First-principles data

Q: What does MACE-MPA-0 (machine-learned potential) give for Ga$_{3}$Ni$_{12}$Os (P4/mmm, #123) (remark: without LO-TO splitting)?
A: The maximum zone-center phonon frequency (no LO-TO splitting) is 249 cm^-1.

Q: What does DFT-PBEsol give for Fe3RhPt2 (P3m1)?
A: The mean atomic volume is 13.3 Å³/atom.